We ran TASK on r²SCAN geometries on heavily doped InGaZnO4 (R3m) in which 3.1×10²¹ boron atoms per cm³ replace 25% of the gallium atoms (crystal with Ga and Zn in separate layers, periodic array of neutral dopants, at the undoped r2SCAN lattice, site symmetry 3m, no spin-orbit coupling) (remark: not checked against measurements; the valence band edge is ill-defined) and found that its computed mean height above the valence band edge of the impurity band in the forbidden gap is 0.23 eV, its computed E_min − E_VBM for the impurity band in the gap is 0.11 eV, its computed in-gap impurity band maximum above the valence band edge is 0.39 eV, its electron occupancy of the impurity band in the bandgap is 100 %, its B site-projected character of the impurity band (IB) within the bandgap is 0.0 % and its proportion of the impurity-induced gap states on the boron atom's nearest neighbours is 39 %.

We ran HSE06 on r²SCAN geometries on Zn-site-doped ZnO (P63mc, [Sb]/([Sb]+[Zn]) = 6.25%, N_Sb = 2.6×10²¹ cm⁻³) (periodic array of neutral dopants, at the undoped r2SCAN lattice, site symmetry 1, no spin-orbit coupling) (remark: not checked against measurements; another form is close in energy, and other methods may prefer it; its carriers are neither clearly free nor bound) and found that its computed mean height above the valence band edge of the impurity band in the forbidden gap is 0.60 eV, its computed E_min − E_VBM for the impurity band in the gap is 0.12 eV, its computed in-gap impurity band maximum above the valence band edge is 0.77 eV, its electron occupancy of the impurity band in the bandgap is 100 %, its Sb site-projected character of the impurity band (IB) within the bandgap is 26 % and its proportion of the impurity-induced gap states on the antimony atom's nearest neighbours is 56 %.

We ran LAK on r²SCAN geometries on oxygen-doped InP (F-43m) with a dopant concentration of 3.1×10²⁰ atoms/cm³ (1.56% of the phosphorus replaced) (neutral dopant repeated periodically, cell clamped at the dopant-free r2SCAN+rVV10 lattice, SO coupling ignored) (remark: not checked against measurements) and found that its computed mean height above the valence band edge of the impurity band in the forbidden gap is 1.28 eV, its computed E_min − E_VBM for the impurity band in the gap is 0.87 eV, its computed in-gap impurity band maximum above the valence band edge is 1.38 eV, its electron occupancy of the impurity band in the bandgap is 51 %, its O site-projected character of the impurity band (IB) within the bandgap is 6 % and its proportion of the impurity-induced gap states on the oxygen atom's nearest neighbours is 40 %.

When In-substituted 3C-SiC (F-43m) at a doping level of 3.0×10²¹ atoms/cm³ (6.25% of C lattice positions) (neutral dopants arranged periodically, fixed undoped r2SCAN cell, without spin-orbit interaction) is calculated with HSE06 on r²SCAN geometries (remark: not checked against measurements; the valence band edge is ill-defined), the computed mean height above the valence band edge of the impurity band in the forbidden gap is 1.55 eV, the computed E_min − E_VBM for the impurity band in the gap is 1.05 eV, the computed in-gap impurity band maximum above the valence band edge is 2.15 eV, the electron occupancy of the impurity band in the bandgap is 83 %, the In site-projected character of the impurity band (IB) within the bandgap is 31 % and the proportion of the impurity-induced gap states on the indium atom's nearest neighbours is 26 %.